Calculated properties

With r²SCAN + T-matrix and Boltzmann transport, we obtain for the point defect $\mathrm{Co_{i}}$ in α-Al$_2$O$_3$ (R$\bar{3}$c, #167) (charge state +1, 2 unpaired electrons, free-carrier scattering neglected, directionally averaged) (remark: this method missed its lab check on dopants that give free carriers; the defect's scattering is probably a little low; leaves out scattering by the defect's spin or reorientation) a threshold defect concentration (lowering the lattice thermal conductivity at 300 K by 10%) of 2.9e+19 cm⁻³ and a threshold defect concentration (lowering the lattice thermal conductivity at 300 K by 50%) of 5e+20 cm⁻³.